crystal & space group & theory & result \\
\hline
Y$_{3}$AgSe$_{5}$ & Cm & HSEsol & average volume per atom 26.1 A^3/atom \\
KNiBO$_{3}$ & P2$_{1}$3 & r2SCAN+U & shear modulus of elasticity 25 GPa; Young's modulus 68 GPa \\
Fe$_{3}$Al$_{2}$Ge$_{3}$ & P$\bar{1}$ & HSE & calculated VBM–CBM gap 0.31 eV \\
V$_{3}$O$_{4}$ & Imma & r2SCAN+U & site magnetic moment (max.) 1.86 Bohr magnetons; μ_0M_s 0.28 T; magnitude of the spin polarisation P at the Fermi energy 59 %; energy gain of the FM state over the most stable alternative spin configuration -34 meV per magnetic atom \\
Hf$_{5}$Pt$_{3}$ & P6$_{3}$/mcm & r²SCAN & net spin moment 0.00 μB per atom \\
CoFe4AlO8 & R3m & r2SCAN+U & net spin moment 0.57 μB per atom \\
CrVBO7 & P21 & GGA-PBE & net spin moment 0.00 μB per atom \\
LaThPN$_{4}$ & P$\bar{3}$m1 & r²SCAN & net spin moment 0.00 μB per atom \\